Simulation summary

When the InC(0001) surface (#194) (7.5 Å thick film) is calculated with PET-MAD-S 1.6 (machine-learned potential), the surface energy per unit area is 0.6 J/m^2.